rigid-ion Morse (force field) gives TiGeSi2O8 (No. 71) (+1% equibiaxial strain in (100)) a volume of 9.2 Å³ per atom.
WC predicts that Ti2CdPb (No. 47) (-0.75% equibiaxial strain in (001)) has a lowest optical phonon at the zone centre (negative if imaginary) of 74.82 cm⁻¹.
rev-vdW-DF2 gives Mo6CaS8 (R-3) (-0.8% uniaxial strain along [0001]) (remark: doubtful) a density of states within about 0.4 eV of the Fermi level of 0.454 states/eV per atom.
PBE predicts that Ru2Ir2Cu3Al7 (No. 99) (-2.4% equibiaxial strain in (100)) has a density of states within about 0.4 eV of the Fermi level of 0.312 states/eV per atom and a mean in-plane stress, positive in tension of -6.359 GPa.
PBEsol predicts that ferroelectric orthorhombic hafnium oxide (under biaxial strain of +2% in the (001) plane, other dimensions fixed) has a hole mass (harmonic mean over directions) of 1.855 m_e and a mean in-plane stress, positive in tension of 9.817 GPa.
PBEsol gives BaPI (No. 9) (-2.4% equibiaxial strain in (100)) a volume of 34.2 Å³ per atom.
PBEsol gives MgAgPO4 (No. 63) a volume of 11.1 Å³ per atom.
PET-OMAD-S (machine-learned potential) predicts that LiMg2Pd (No. 225) has a volume of 16.4 Å³ per atom.
GFN1-xTB (tight binding) gives fluorite-type cobalt disilicide (No. 225) (-0.8% equibiaxial strain in (001)) (remark: without LO-TO splitting) a top optical phonon of 344 cm⁻¹.
r²SCAN gives Na2PtO2 (Immm) (+0.5% uniaxial strain along [001]) a lowest optical phonon at the zone centre (negative if imaginary) of 136.5 cm⁻¹, a mean electronic relative permittivity of 4.143 and a long-wavelength refractive index (mean over directions) of 2.035.
WC gives NiCdTi2O6 (No. 146) (remark: doubtful: it includes the strain energy of another functional's geometry) an energy of formation of -2.21 eV per atom.
r²SCAN predicts that manganese pyrophosphate (No. 12) (C2 before optimization) (remark: not the ground state) has a largest spin moment on one atom of 4.566 μB.